Mg3MnO4 (space group I4/mmm, no. 139)
functional: r2SCAN+U
B_0: 163 GPa

B4C7Re2W7 (space group P3m1, no. 156)
functional: DFT-r2SCAN
B_0: 390 GPa

BaBi2Se4 (space group Imma, no. 74)
functional: DFT-r2SCAN
B_0: 38 GPa

CsCuS3Si (space group P2_1/c, no. 14)
functional: r2SCAN+rVV10
B_0: 17 GPa

InNaTe5Zn3 (space group P2_13, no. 198)
functional: r2SCAN+rVV10
B_0: 35 GPa

BeHgTe4Zn2 (space group I-42m, no. 121)
functional: r2SCAN+rVV10
B_0: 52 GPa

B2NbO6Rb (space group Pna2_1, no. 33)
functional: DFT-r2SCAN
B_0: 35 GPa

HfTi2PbC2 (space group P63/mmc)
functional: DFT-r2SCAN
B_0: 156 GPa

N18Nb35Re (space group Cm, no. 8)
functional: DFT-r2SCAN
B_0: 272 GPa

LaNi8PrRu2 (space group Pmmm, no. 47)
functional: DFT-r2SCAN
B_0: 144 GPa

Sr5Ta4O15 (space group P-3m1)
functional: r2SCAN+rVV10
B_0: 141 GPa

Al8CdGa8Mg6MnO32 (space group P1, no. 1)
functional: DFT-r2SCAN
B_0: 204 GPa

NiPd4Pt8Sc (space group P-1, no. 2)
functional: DFT-r2SCAN
B_0: 216 GPa

HfMnP (space group Pnma, no. 62)
functional: DFT-r2SCAN
B_0: 177 GPa

Zr2BeAl3 (space group R-3m)
functional: DFT-r2SCAN
B_0: 122 GPa

GaGe2Te (space group P-3m1, no. 164)
functional: r2SCAN+rVV10
B_0: 38 GPa

Bi3Mg4Na4Rh (space group C2/m, no. 12)
functional: DFT-r2SCAN
B_0: 26 GPa

AgAs2O8Zn2 (space group P-1, no. 2)
functional: DFT-r2SCAN
B_0: 80 GPa

Re3V2W3Zr4 (space group R-3m, no. 166)
functional: DFT-r2SCAN
B_0: 222 GPa

KBF4 (space group Ia-3d)
functional: DFT-r2SCAN
B_0: 17 GPa

GaPt3Si5 (space group P-1, no. 2)
functional: DFT-r2SCAN
B_0: 166 GPa

Al2BaF2Mg3O10Si2 (space group P-1, no. 2)
functional: DFT-r2SCAN
B_0: 98 GPa

I3OTa (space group C2/m, no. 12)
functional: r2SCAN+rVV10
B_0: 26 GPa

HgIn2P4Sn (space group P-42m, no. 111)
functional: DFT-PBEsol
B_0: 66 GPa

As3GaIn2 (space group P3m1, no. 156)
functional: r2SCAN+rVV10
B_0: 63 GPa

MgHg2 (space group P63/mmc)
functional: r2SCAN+rVV10
B_0: 51 GPa

perovskite KO3Ta
functional: DFT-r2SCAN
B_0: 209 GPa
measured: bulk modulus = 235 GPa (cubic perovskite, adiabatic)

Ca5Si2N6 (space group C2/m)
functional: DFT-r2SCAN
B_0: 99 GPa

As6Ge4O25Sn (space group R-3, no. 148)
functional: r2SCAN+rVV10
B_0: 56 GPa

LaNb2O6 (space group C2/m, no. 12)
functional: DFT-r2SCAN
B_0: 134 GPa

Ag2AlBO4 (space group I-4, no. 82)
functional: DFT-r2SCAN
B_0: 159 GPa

Se2SrTl2 (space group R-3m, no. 166)
functional: DFT-r2SCAN
B_0: 22 GPa